First-principles data

compound & space group & system & method & result & expt. \\
\hline
UFe2P2 & P4/nmm & - & GGA-PBEsol & volume 13 Å³/atom & - \\
orthorhombic LaZnGa & Imma, no. 74 & - & r²SCAN & density 7.165 g/cm³; mean distance to the nearest neighbour 2.943 Å; lattice constant a 5.505 Å; lattice constant b 5.787 Å; lattice constant c 7.974 Å; shortest distance from Ga to another atom 2.821 Å & - \\
tetragonal MgPd4Zn4 & I4/mmm, no. 139 & - & GGA-PBEsol & formation energy -0.4 eV/atom & - \\
tetragonal La5Cd2Sn & I4/mcm, no. 140 & (001) in-plane biaxial strain of -2.4% & PET-OMat-S (machine-learned potential) & energy relative to the unstrained cell 4.370 meV/atom; mean in-plane stress, positive in tension -0.879 GPa & - \\
monoclinic AgSi2As3 & Cc, no. 9 & - & PET-OMat-S (machine-learned potential) & lowest optical phonon at the zone centre (negative if imaginary) 36.92 cm⁻¹ & - \\
tetragonal Ti2NiSi2 & P4/mbm, no. 127 & - & SevenNet-0 (machine-learned potential) & formation energy -0.8 eV/atom & - \\
PuS & Pm-3m & - & r²SCAN & bulk modulus 90 GPa & PuS (Fm-3m): bulk modulus 119 GPa \\
orthorhombic W3ZrS6Te2 & Imm2, no. 44 & -1% uniaxial strain parallel to [001] & optB88-vdW & calculated band gap 0.0 eV & - \\